Relaxed structures from a DFT study of Zr on Y's site next to a vacancy of O in Y2O3 (Ia-3)

They can include metastable forms and reference structures, such as a clean host or a free molecule. Learned potentials proposed many of the starting structures, and made any amorphous part.

A periodic cell (O95Y63Zr, charge +1), relaxed in HSE06:
159
Lattice="0 -10.5872 -10.5872 10.5872 0 10.5872 -10.5872 -10.5872 0" pbc="T T T"
O -1.602 -11.856 -9.426
O -4.141 -14.295 -9.318
O -6.58 -17.056 -8.99
Y -7.983 -18.506 -7.97
Y -4.959 -15.885 -7.931
Y -2.652 -13.237 -7.941
Y -0.346 -10.589 -7.94
O -6.568 -14.722 -6.901
O -4.023 -11.745 -6.898
O 1.306 -9.427 -6.897
O -1.157 -12.194 -6.567
O -4.136 -17.466 -6.537
O -8.979 -17.154 -6.463
O -3.691 -14.61 -6.454
O -1.591 -9.318 -6.451
Y -5.294 -13.232 -5.64
Y 0 -7.939 -5.635
Y -2.639 -16.218 -5.289
Y -7.937 -15.536 -5.294
Y -2.646 -10.933 -5.294
Y 2.632 -10.271 -5.287
Y -0.004 -13.239 -4.952
Y -5.247 -18.512 -4.924
O 1.627 -11.87 -4.16
O -3.669 -19.893 -4.112
O -6.884 -17.155 -4.14
O -1.599 -14.609 -4.136
O -3.688 -9.318 -4.125
O -1.155 -17.481 -4.02
O -6.455 -14.276 -4.021
O -4.134 -12.19 -4.022
O 1.163 -8.998 -4.03
O -1.161 -6.901 -4.022
O 4.032 -9.426 -3.753
O -4.018 -17.04 -3.679
O -9.319 -14.721 -3.689
O 1.275 -14.724 -3.694
O -1.261 -11.749 -3.694
Y -2.641 -13.234 -2.653
Y 5.642 -10.584 -2.652
Y 2.647 -7.942 -2.655
Y -2.635 -18.524 -2.633
Y -5.644 -15.88 -2.644
Y -0.34 -15.879 -2.645
Y -7.943 -13.236 -2.647
Y 2.651 -13.24 -2.644
Y -4.947 -10.588 -2.645
Y 0.345 -10.589 -2.645
Y -2.649 -7.941 -2.641
Y -0.348 -5.294 -2.646
O -1.259 -20.013 -1.595
O 1.275 -17.04 -1.602
O -4.026 -14.717 -1.604
O -6.563 -11.746 -1.579
O 4.025 -11.74 -1.615
O -1.272 -9.442 -1.599
O 1.268 -6.462 -1.61
O -1.159 -14.277 -1.271
O -9.424 -12.186 -1.262
O 1.161 -12.194 -1.279
O 6.451 -8.983 -1.268
O 4.131 -6.903 -1.273
O -1.167 -3.691 -1.268
O -1.598 -17.147 -1.151
O 3.692 -14.612 -1.164
O -3.683 -11.863 -1.164
O 6.897 -11.855 -1.169
O 1.604 -9.318 -1.164
O -4.136 -8.991 -1.238
O -1.605 -6.569 -1.155
O -6.896 -14.608 -1.15
Y -5.277 -13.241 -0.359
Y -0.004 -18.528 -0.347
Y 5.298 -13.233 -0.347
Y -0.006 -7.946 -0.341
Y 2.646 -16.217 -0.009
Y -2.647 -15.537 -0.003
Y -7.948 -10.936 0.001
Y 2.65 -10.931 -0.001
Y -2.646 -10.257 -0.005
Y 7.939 -10.241 0.003
Y 2.645 -5.648 -0.003
Y -2.652 -4.96 0.003
Y 0.004 -13.232 0.34
Y 5.293 -7.941 0.349
Y -0.009 -2.651 0.344
Y -5.306 -7.951 0.369
O 1.6 -14.612 1.157
O -1.603 -11.86 1.153
O 3.687 -9.316 1.16
O -3.703 -6.608 1.169
O 6.898 -6.56 1.163
O 1.61 -4.021 1.159
O 1.159 -17.49 1.272
O -4.144 -14.275 1.267
O 4.136 -12.192 1.266
O -6.395 -12.13 1.316
O -6.841 -9.396 1.29
O -1.203 -8.985 1.278
O 9.434 -8.981 1.275
O 1.152 -6.902 1.27
O -1.278 -14.715 1.607
O 1.266 -11.742 1.602
O 6.566 -9.426 1.608
O 4.02 -6.448 1.609
O -1.273 -4.141 1.602
O 1.278 -1.162 1.603
O -4.103 -9.54 1.667
Y -2.646 -13.238 2.623
Y 2.646 -13.229 2.646
Zr -5.595 -10.658 2.584
Y -0.352 -10.587 2.647
Y 4.947 -10.586 2.648
Y 2.646 -7.943 2.649
Y 7.941 -7.938 2.649
Y 0.34 -5.303 2.644
Y 5.636 -5.294 2.646
Y 2.629 -2.655 2.642
Y 0.34 -15.869 2.651
Y -2.672 -7.958 2.687
O -4.097 -11.685 3.597
O 1.265 -9.43 3.692
O -1.283 -6.468 3.684
O 9.318 -6.447 3.694
O 4.019 -4.109 3.686
O 1.152 -14.273 4.023
O -1.197 -12.188 4.021
O 4.134 -8.98 4.027
O 6.452 -6.887 4.027
O 1.166 -3.68 4.016
O 3.744 -1.184 4.029
O 3.687 -11.856 4.135
O -1.606 -9.321 4.144
O 1.599 -6.56 4.136
O 6.891 -3.992 4.139
Y 5.285 -2.64 4.937
Y 0.002 -7.941 4.954
Y -2.66 -10.917 5.292
Y 2.647 -10.242 5.295
Y 7.939 -5.634 5.297
Y 2.646 -4.95 5.294
Y -0.007 -13.23 5.638
Y 5.296 -7.941 5.642
O 1.601 -11.857 6.457
O 3.692 -6.56 6.457
O 8.983 -4.02 6.453
O 6.452 -1.594 6.533
O 1.16 -8.982 6.575
O 4.142 -3.678 6.551
O -1.277 -11.731 6.892
O 4.025 -9.43 6.903
O 6.566 -6.454 6.903
Y 0.346 -10.588 7.941
Y 2.652 -7.939 7.94
Y 4.951 -5.296 7.941
Y 7.939 -2.647 7.936
O 6.565 -4.135 8.981
O 4.142 -6.911 9.332
O 1.632 -9.313 9.46

A periodic cell (O95Y63Zr, net moment 1 μB), relaxed in HSE06:
159
Lattice="0 -10.5872 -10.5872 10.5872 0 10.5872 -10.5872 -10.5872 0" pbc="T T T"
O -1.617 -11.858 -9.428
O -4.147 -14.29 -9.316
O -6.576 -17.056 -9.002
Y -7.949 -18.522 -7.953
Y -4.962 -15.895 -7.924
Y -2.657 -13.24 -7.941
Y -0.353 -10.589 -7.943
O -6.568 -14.72 -6.902
O -4.024 -11.745 -6.905
O 1.31 -9.434 -6.909
O -1.159 -12.197 -6.57
O -4.116 -17.458 -6.531
O -9.007 -17.142 -6.468
O -3.692 -14.609 -6.451
O -1.591 -9.318 -6.452
Y -5.297 -13.233 -5.642
Y 0.007 -7.94 -5.638
Y -2.637 -16.217 -5.285
Y -7.935 -15.549 -5.297
Y -2.645 -10.935 -5.298
Y 2.661 -10.274 -5.316
Y 0 -13.237 -4.951
Y -5.269 -18.493 -4.936
O 1.635 -11.865 -4.166
O -3.673 -19.887 -4.112
O -6.888 -17.133 -4.101
O -1.586 -14.612 -4.143
O -3.685 -9.317 -4.131
O -1.154 -17.485 -4.016
O -6.453 -14.269 -4.021
O -4.131 -12.191 -4.043
O 1.166 -8.999 -4.034
O -1.159 -6.901 -4.024
O 4.037 -9.426 -3.753
O -4.018 -17.025 -3.673
O -9.317 -14.721 -3.69
O 1.278 -14.722 -3.686
O -1.256 -11.747 -3.707
Y -2.639 -13.239 -2.663
Y -4.939 -10.589 -2.651
Y 5.644 -10.579 -2.657
Y 2.647 -7.94 -2.657
Y -2.642 -18.521 -2.636
Y -5.642 -15.861 -2.623
Y -0.338 -15.881 -2.644
Y -7.932 -13.238 -2.639
Y 2.653 -13.234 -2.647
Y 0.343 -10.584 -2.648
Y -2.644 -7.951 -2.634
Y -0.346 -5.296 -2.648
O -1.263 -20.014 -1.597
O 1.276 -17.043 -1.604
O -4.016 -14.703 -1.597
O -6.557 -11.733 -1.584
O 4.027 -11.738 -1.615
O -1.277 -9.446 -1.597
O 1.266 -6.462 -1.608
O -1.151 -14.28 -1.277
O -9.43 -12.191 -1.265
O 1.166 -12.193 -1.283
O 6.449 -8.982 -1.267
O 4.131 -6.901 -1.263
O -1.168 -3.692 -1.272
O -1.596 -17.15 -1.151
O 3.691 -14.61 -1.163
O -3.647 -11.855 -1.235
O 6.898 -11.854 -1.168
O 1.605 -9.32 -1.164
O -4.141 -8.989 -1.241
O -1.608 -6.569 -1.155
O -6.892 -14.596 -1.139
Y -0.002 -18.527 -0.343
Y -5.241 -13.176 -0.315
Y 5.297 -13.232 -0.348
Y -0.015 -7.957 -0.341
Y 2.645 -16.222 -0.005
Y -2.648 -15.539 -0.002
Y -7.959 -10.948 0.008
Y 2.65 -10.932 -0.004
Y -2.697 -10.283 0.038
Y 7.936 -10.239 0.001
Y 2.645 -5.639 -0.002
Y -2.656 -4.956 0.002
Y 0.007 -13.235 0.337
Y -0.016 -2.653 0.346
Y -5.296 -7.944 0.372
Y 5.29 -7.94 0.35
O -1.561 -11.855 1.144
O 1.606 -14.612 1.158
O 3.687 -9.319 1.16
O -3.696 -6.58 1.171
O 6.899 -6.574 1.161
O 1.588 -4.029 1.16
O 1.162 -17.487 1.273
O -4.149 -14.322 1.265
O -6.524 -12.209 1.292
O 4.138 -12.192 1.265
O -6.809 -9.419 1.269
O -1.192 -8.987 1.283
O 9.429 -8.981 1.273
O 1.152 -6.909 1.271
O -1.283 -14.706 1.598
O 1.28 -11.741 1.603
O 6.563 -9.43 1.608
O 4.017 -6.453 1.61
O -1.28 -4.143 1.604
O 1.241 -1.166 1.603
O -4.07 -9.426 1.693
Zr -5.492 -10.749 2.456
Y 0.333 -15.869 2.647
Y -2.687 -13.195 2.585
Y 2.646 -13.232 2.646
Y -0.344 -10.588 2.648
Y 4.945 -10.587 2.646
Y 2.645 -7.944 2.647
Y 7.938 -7.938 2.65
Y 0.339 -5.305 2.644
Y 5.632 -5.295 2.649
Y -2.658 -7.943 2.685
Y 2.612 -2.651 2.653
O -4.079 -11.688 3.658
O 1.272 -9.431 3.696
O -1.268 -6.455 3.699
O 9.309 -6.448 3.689
O 4.01 -4.124 3.694
O 1.155 -14.269 4.021
O -1.196 -12.183 4.016
O 4.138 -8.98 4.026
O 6.452 -6.891 4.029
O 1.148 -3.7 4.028
O 3.749 -1.216 4.021
O 3.687 -11.855 4.133
O -1.595 -9.315 4.148
O 1.606 -6.567 4.137
O 6.885 -3.991 4.13
Y 5.28 -2.638 4.939
Y 0.005 -7.941 4.957
Y -2.662 -10.912 5.291
Y 2.65 -10.242 5.297
Y 7.938 -5.629 5.29
Y 2.645 -4.953 5.296
Y -0.007 -13.229 5.631
Y 5.298 -7.94 5.643
O 1.602 -11.856 6.456
O 3.69 -6.563 6.459
O 8.983 -4.02 6.451
O 6.449 -1.597 6.547
O 1.163 -8.983 6.577
O 4.14 -3.682 6.556
O -1.276 -11.734 6.894
O 4.027 -9.428 6.898
O 6.566 -6.452 6.903
Y 0.346 -10.59 7.941
Y 2.655 -7.945 7.946
Y 4.95 -5.296 7.941
Y 7.938 -2.645 7.934
O 6.562 -4.133 8.98
O 4.141 -6.907 9.327
O 1.623 -9.313 9.458

A periodic cell (O95Y63Zr, charge +1), relaxed in DD-r2SCAN (26.7% exact exchange):
159
Lattice="0 -10.5661 -10.5661 10.5661 0 10.5661 -10.5661 -10.5661 0" pbc="T T T"
O -1.599 -11.832 -9.408
O -4.132 -14.265 -9.3
O -6.567 -17.022 -8.972
Y -7.967 -18.471 -7.954
Y -4.95 -15.853 -7.916
Y -2.647 -13.21 -7.926
Y -0.343 -10.568 -7.925
O -6.555 -14.693 -6.888
O -4.015 -11.721 -6.885
O 1.303 -9.409 -6.884
O -1.155 -12.17 -6.554
O -4.127 -17.431 -6.524
O -8.96 -17.12 -6.45
O -3.684 -14.581 -6.441
O -1.588 -9.299 -6.438
Y -5.284 -13.205 -5.627
Y 0 -7.923 -5.622
Y -2.635 -16.184 -5.279
Y -7.922 -15.506 -5.284
Y -2.641 -10.91 -5.284
Y 2.627 -10.253 -5.277
Y -5.237 -18.477 -4.917
Y -0.005 -13.213 -4.944
O 1.624 -11.846 -4.151
O -3.663 -19.853 -4.104
O -6.871 -17.121 -4.133
O -1.597 -14.579 -4.127
O -3.681 -9.3 -4.117
O -1.153 -17.446 -4.013
O -6.442 -14.247 -4.013
O -4.127 -12.166 -4.014
O 1.161 -8.98 -4.023
O -1.159 -6.887 -4.014
O -4.011 -17.006 -3.672
O -9.301 -14.691 -3.681
O 1.272 -14.695 -3.686
O -1.259 -11.725 -3.687
O 4.024 -9.407 -3.744
Y 2.641 -7.926 -2.65
Y -2.631 -18.487 -2.628
Y -5.63 -15.848 -2.639
Y -0.339 -15.847 -2.64
Y -7.927 -13.209 -2.642
Y -2.637 -13.208 -2.647
Y 2.645 -13.214 -2.638
Y -4.939 -10.567 -2.64
Y 0.342 -10.568 -2.64
Y 5.629 -10.562 -2.645
Y -2.644 -7.925 -2.636
Y -0.346 -5.283 -2.64
O -1.257 -19.973 -1.592
O 1.271 -17.005 -1.599
O -4.018 -14.688 -1.601
O -6.55 -11.722 -1.576
O 4.016 -11.717 -1.612
O -1.27 -9.423 -1.597
O 1.265 -6.449 -1.607
O -1.157 -14.247 -1.268
O -9.405 -12.161 -1.259
O 1.158 -12.17 -1.276
O 6.438 -8.964 -1.265
O 4.123 -6.889 -1.271
O -1.165 -3.682 -1.266
O 3.685 -14.583 -1.162
O -3.677 -11.839 -1.161
O 6.884 -11.83 -1.167
O 1.601 -9.3 -1.162
O -4.128 -8.972 -1.236
O -1.603 -6.556 -1.153
O -1.596 -17.112 -1.149
O -6.883 -14.578 -1.147
Y -5.268 -13.213 -0.354
Y -0.004 -18.49 -0.344
Y 5.287 -13.206 -0.345
Y -0.007 -7.93 -0.339
Y 2.64 -16.183 -0.009
Y -2.642 -15.507 -0.003
Y -7.931 -10.912 0.001
Y 2.644 -10.908 -0.001
Y -2.642 -10.237 -0.005
Y 7.923 -10.221 0.003
Y 2.639 -5.635 -0.003
Y -2.647 -4.952 0.003
Y 0.003 -13.206 0.338
Y 5.282 -7.924 0.347
Y -0.009 -2.645 0.342
Y -5.296 -7.935 0.364
O 1.597 -14.583 1.155
O -1.601 -11.835 1.152
O 3.679 -9.297 1.157
O -3.696 -6.593 1.166
O 6.884 -6.546 1.161
O 1.606 -4.013 1.156
O 1.157 -17.455 1.269
O -4.137 -14.245 1.265
O 4.127 -12.168 1.264
O -6.382 -12.104 1.314
O -6.828 -9.377 1.287
O -1.2 -8.966 1.275
O 9.415 -8.962 1.273
O 1.15 -6.888 1.267
O -1.276 -14.685 1.604
O 1.263 -11.718 1.599
O 6.552 -9.406 1.605
O 4.012 -6.435 1.606
O -1.271 -4.132 1.599
O 1.276 -1.159 1.6
O -4.094 -9.519 1.663
Y 0.337 -15.837 2.645
Y -2.641 -13.211 2.619
Y 2.64 -13.202 2.641
Zr -5.584 -10.631 2.584
Y -0.35 -10.565 2.642
Y 4.938 -10.564 2.643
Y 2.64 -7.927 2.644
Y 7.925 -7.922 2.644
Y 0.337 -5.291 2.638
Y 5.623 -5.283 2.641
Y 2.626 -2.648 2.635
Y -2.667 -7.942 2.68
O -4.089 -11.661 3.591
O 1.261 -9.411 3.685
O -1.28 -6.454 3.675
O 9.3 -6.434 3.686
O 4.012 -4.1 3.679
O 1.15 -14.244 4.016
O -1.195 -12.164 4.014
O 4.125 -8.962 4.019
O 6.439 -6.873 4.019
O 1.164 -3.671 4.008
O 3.736 -1.183 4.021
O 3.679 -11.832 4.127
O -1.604 -9.302 4.135
O 1.596 -6.546 4.128
O 6.877 -3.984 4.131
Y 0.001 -7.925 4.945
Y 5.274 -2.635 4.929
Y -2.656 -10.894 5.281
Y 2.642 -10.222 5.285
Y 7.923 -5.62 5.286
Y 2.641 -4.941 5.283
Y -0.007 -13.203 5.625
Y 5.285 -7.925 5.628
O 1.597 -11.833 6.444
O 3.684 -6.547 6.444
O 8.964 -4.012 6.44
O 4.132 -3.67 6.538
O 6.438 -1.591 6.521
O 1.157 -8.963 6.562
O -1.275 -11.707 6.879
O 4.017 -9.411 6.89
O 6.552 -6.441 6.889
Y 0.343 -10.566 7.926
Y 2.645 -7.922 7.924
Y 4.943 -5.285 7.925
Y 7.923 -2.641 7.92
O 6.551 -4.127 8.963
O 4.133 -6.897 9.313
O 1.629 -9.293 9.441

A periodic cell (O95Y63Zr, net moment 1 μB), relaxed in DD-r2SCAN (26.7% exact exchange):
159
Lattice="0 -10.5661 -10.5661 10.5661 0 10.5661 -10.5661 -10.5661 0" pbc="T T T"
O -1.616 -11.832 -9.408
O -4.139 -14.259 -9.297
O -6.563 -17.02 -8.983
Y -7.931 -18.483 -7.934
Y -4.954 -15.86 -7.909
Y -2.652 -13.211 -7.925
Y -0.352 -10.566 -7.926
O -6.556 -14.69 -6.887
O -4.017 -11.72 -6.89
O 1.306 -9.415 -6.896
O -1.158 -12.171 -6.556
O -4.108 -17.421 -6.52
O -8.992 -17.105 -6.454
O -3.686 -14.578 -6.437
O -1.59 -9.298 -6.438
Y -5.288 -13.205 -5.628
Y 0.006 -7.923 -5.624
Y -2.634 -16.182 -5.274
Y -7.921 -15.518 -5.285
Y -2.641 -10.91 -5.287
Y 2.656 -10.254 -5.306
Y -5.263 -18.457 -4.932
Y -0.001 -13.21 -4.942
O 1.631 -11.84 -4.157
O -3.666 -19.846 -4.103
O -6.876 -17.096 -4.09
O -1.585 -14.582 -4.133
O -3.679 -9.297 -4.123
O -1.153 -17.449 -4.007
O -6.442 -14.238 -4.012
O -4.125 -12.166 -4.033
O 1.164 -8.98 -4.026
O -1.157 -6.887 -4.015
O -4.013 -16.991 -3.666
O -9.3 -14.69 -3.681
O 1.274 -14.691 -3.677
O -1.254 -11.722 -3.698
O 4.027 -9.406 -3.742
Y -2.636 -13.211 -2.656
Y 5.63 -10.556 -2.65
Y 2.642 -7.923 -2.651
Y -2.639 -18.482 -2.631
Y -5.629 -15.829 -2.618
Y -0.337 -15.847 -2.638
Y -7.918 -13.209 -2.632
Y 2.647 -13.207 -2.641
Y -4.932 -10.567 -2.645
Y 0.34 -10.562 -2.643
Y -2.64 -7.933 -2.629
Y -0.345 -5.284 -2.641
O -1.262 -19.972 -1.593
O 1.272 -17.007 -1.6
O -4.01 -14.673 -1.593
O -6.546 -11.707 -1.58
O 4.018 -11.713 -1.611
O -1.276 -9.427 -1.592
O 1.263 -6.447 -1.604
O -1.151 -14.25 -1.272
O -9.413 -12.165 -1.261
O 1.162 -12.167 -1.28
O 6.435 -8.962 -1.263
O 4.122 -6.886 -1.259
O -1.167 -3.682 -1.269
O 3.683 -14.579 -1.159
O -3.643 -11.829 -1.229
O 6.884 -11.828 -1.165
O 1.601 -9.3 -1.161
O -4.133 -8.969 -1.239
O -1.605 -6.554 -1.152
O -1.595 -17.114 -1.148
O -6.879 -14.565 -1.135
Y -0.003 -18.488 -0.339
Y -5.236 -13.151 -0.311
Y 5.285 -13.204 -0.345
Y -0.015 -7.939 -0.338
Y 2.639 -16.186 -0.004
Y -2.644 -15.508 -0.001
Y -7.944 -10.922 0.012
Y 2.643 -10.907 -0.003
Y -2.689 -10.261 0.036
Y 7.919 -10.219 0.002
Y 2.639 -5.624 -0.001
Y -2.651 -4.946 0.002
Y 0.006 -13.207 0.336
Y 5.278 -7.923 0.349
Y -0.017 -2.646 0.344
Y -5.285 -7.927 0.369
O -1.561 -11.831 1.144
O 1.602 -14.581 1.157
O 3.678 -9.299 1.158
O -3.689 -6.564 1.168
O 6.884 -6.558 1.16
O 1.583 -4.02 1.158
O 1.16 -17.451 1.271
O -4.141 -14.289 1.264
O -6.517 -12.188 1.287
O 4.129 -12.166 1.264
O -6.793 -9.401 1.269
O -1.189 -8.967 1.28
O 9.408 -8.961 1.271
O 1.149 -6.894 1.269
O -1.28 -14.677 1.596
O 1.275 -11.716 1.601
O 6.548 -9.41 1.606
O 4.008 -6.439 1.608
O -1.279 -4.133 1.602
O 1.237 -1.162 1.602
O -4.057 -9.402 1.685
Zr -5.471 -10.73 2.447
Y 0.331 -15.838 2.643
Y -2.678 -13.173 2.586
Y 2.64 -13.204 2.642
Y -0.343 -10.565 2.643
Y 4.936 -10.564 2.642
Y 2.638 -7.927 2.643
Y 7.921 -7.921 2.646
Y 0.335 -5.293 2.64
Y 5.618 -5.284 2.645
Y 2.606 -2.644 2.649
Y -2.653 -7.924 2.679
O -4.066 -11.672 3.651
O 1.268 -9.411 3.69
O -1.266 -6.441 3.693
O 9.289 -6.435 3.682
O 4.002 -4.115 3.687
O 1.152 -14.238 4.015
O -1.193 -12.159 4.009
O 4.128 -8.961 4.019
O 6.437 -6.877 4.022
O 1.144 -3.692 4.022
O 3.741 -1.213 4.012
O 3.678 -11.83 4.126
O -1.593 -9.295 4.14
O 1.602 -6.552 4.13
O 6.873 -3.985 4.124
Y 0.003 -7.924 4.95
Y 5.269 -2.631 4.931
Y -2.66 -10.887 5.281
Y 2.643 -10.222 5.288
Y 7.921 -5.616 5.281
Y 2.638 -4.944 5.286
Y -0.008 -13.201 5.62
Y 5.285 -7.923 5.631
O 1.598 -11.831 6.445
O 3.682 -6.549 6.447
O 8.964 -4.011 6.439
O 4.13 -3.674 6.544
O 6.435 -1.593 6.535
O 1.159 -8.963 6.565
O -1.274 -11.708 6.881
O 4.018 -9.407 6.885
O 6.552 -6.439 6.89
Y 0.342 -10.567 7.927
Y 2.648 -7.927 7.931
Y 4.941 -5.284 7.926
Y 7.921 -2.638 7.918
O 6.548 -4.123 8.963
O 4.131 -6.892 9.31
O 1.619 -9.292 9.44

A periodic cell (O95Y63Zr, charge +1), relaxed in r2SCAN:
159
Lattice="0 -10.6089 -10.6089 10.6089 0 10.6089 -10.6089 -10.6089 0" pbc="T T T"
O -1.607 -11.881 -9.448
O -4.152 -14.322 -9.336
O -6.595 -17.089 -9.008
Y -8 -18.546 -7.988
Y -2.658 -13.263 -7.957
Y -0.345 -10.611 -7.957
Y -4.972 -15.917 -7.949
O -6.583 -14.753 -6.916
O -4.03 -11.767 -6.913
O 1.311 -9.449 -6.913
O -4.148 -17.503 -6.553
O -1.158 -12.219 -6.582
O -8.997 -17.191 -6.475
O -3.699 -14.638 -6.465
O -1.595 -9.334 -6.462
Y -5.306 -13.258 -5.649
Y 0 -7.955 -5.643
Y -2.646 -16.249 -5.301
Y -7.954 -15.57 -5.305
Y -2.652 -10.953 -5.305
Y 2.638 -10.297 -5.301
Y -0.005 -13.267 -4.964
Y -5.26 -18.549 -4.937
O -6.899 -17.192 -4.151
O 1.63 -11.896 -4.17
O -3.678 -19.931 -4.124
O -1.604 -14.637 -4.146
O -3.695 -9.335 -4.136
O -1.157 -17.517 -4.027
O -6.466 -14.304 -4.028
O -4.146 -12.215 -4.029
O 1.164 -9.016 -4.037
O -1.161 -6.915 -4.028
O 4.039 -9.447 -3.764
O -4.026 -17.072 -3.688
O -9.336 -14.752 -3.696
O 1.278 -14.756 -3.701
O -1.266 -11.771 -3.702
Y -0.34 -15.911 -2.651
Y -7.96 -13.262 -2.652
Y -2.648 -13.261 -2.658
Y -4.96 -10.609 -2.65
Y 0.343 -10.611 -2.651
Y 5.65 -10.605 -2.657
Y 2.652 -7.959 -2.661
Y -0.346 -5.305 -2.651
Y -2.642 -18.562 -2.638
Y -5.653 -15.912 -2.649
Y 2.656 -13.267 -2.649
Y -2.655 -7.957 -2.646
O -1.265 -20.055 -1.599
O 1.278 -17.072 -1.605
O -4.033 -14.749 -1.607
O -6.578 -11.767 -1.583
O 4.03 -11.762 -1.619
O -1.277 -9.464 -1.603
O 1.272 -6.474 -1.615
O -1.16 -14.305 -1.275
O -9.446 -12.211 -1.266
O 1.161 -12.22 -1.284
O 6.461 -9 -1.273
O 4.141 -6.918 -1.278
O -1.167 -3.697 -1.273
O -1.603 -17.184 -1.152
O -6.911 -14.636 -1.151
O 3.7 -14.639 -1.164
O -3.691 -11.889 -1.164
O 6.911 -11.88 -1.169
O 1.608 -9.336 -1.166
O -4.146 -9.008 -1.243
O -1.609 -6.584 -1.155
Y -5.289 -13.267 -0.356
Y -0.005 -18.565 -0.345
Y 5.308 -13.259 -0.345
Y -0.006 -7.962 -0.34
Y 2.651 -16.247 -0.009
Y -2.653 -15.57 -0.002
Y -7.965 -10.956 0.002
Y 2.655 -10.951 -0.001
Y -2.652 -10.279 -0.005
Y 7.955 -10.263 0.003
Y 2.649 -5.656 -0.003
Y -2.658 -4.973 0.003
Y 0.004 -13.259 0.338
Y 5.303 -7.956 0.347
Y -0.009 -2.656 0.343
Y -5.317 -7.967 0.366
O 1.604 -14.64 1.158
O -1.607 -11.885 1.154
O 3.694 -9.333 1.16
O -3.711 -6.621 1.168
O 6.912 -6.574 1.164
O 1.612 -4.028 1.159
O 1.159 -17.526 1.276
O -4.156 -14.303 1.273
O -6.414 -12.161 1.317
O 4.146 -12.217 1.271
O -6.855 -9.413 1.291
O -1.201 -9.002 1.282
O 9.455 -8.998 1.28
O 1.153 -6.917 1.274
O -1.283 -14.746 1.611
O 1.27 -11.763 1.605
O 6.58 -9.446 1.611
O 4.026 -6.459 1.612
O -1.278 -4.151 1.606
O 1.281 -1.161 1.607
O -4.104 -9.555 1.671
Y -2.652 -13.264 2.63
Zr -5.599 -10.684 2.585
Y 0.337 -5.313 2.649
Y 2.634 -2.66 2.647
Y 0.337 -15.901 2.657
Y 2.651 -13.255 2.651
Y -0.35 -10.608 2.653
Y 4.959 -10.607 2.653
Y -2.676 -7.973 2.69
Y 2.651 -7.959 2.655
Y 7.957 -7.953 2.655
Y 5.644 -5.304 2.652
O -4.098 -11.706 3.611
O 1.269 -9.451 3.7
O -1.287 -6.478 3.691
O 9.336 -6.458 3.701
O 4.025 -4.12 3.694
O 1.153 -14.301 4.03
O -1.196 -12.213 4.029
O 4.144 -8.998 4.033
O 6.463 -6.901 4.034
O 1.165 -3.688 4.022
O 3.753 -1.191 4.041
O 3.693 -11.882 4.145
O 1.602 -6.575 4.147
O -1.609 -9.337 4.154
O 6.906 -3.998 4.15
Y 0.001 -7.957 4.966
Y 5.295 -2.646 4.951
Y -2.665 -10.938 5.304
Y 2.653 -10.264 5.307
Y 7.955 -5.642 5.308
Y 2.651 -4.962 5.305
Y -0.006 -13.256 5.647
Y 5.306 -7.957 5.651
O 1.604 -11.882 6.468
O 3.698 -6.575 6.468
O 9.001 -4.026 6.464
O 1.159 -8.999 6.591
O 4.152 -3.686 6.567
O 6.463 -1.598 6.55
O -1.281 -11.752 6.907
O 4.031 -9.451 6.918
O 6.581 -6.464 6.918
Y 0.344 -10.609 7.958
Y 2.656 -7.955 7.957
Y 4.964 -5.306 7.957
Y 7.955 -2.652 7.953
O 6.58 -4.145 8.999
O 4.153 -6.924 9.349
O 1.634 -9.329 9.481
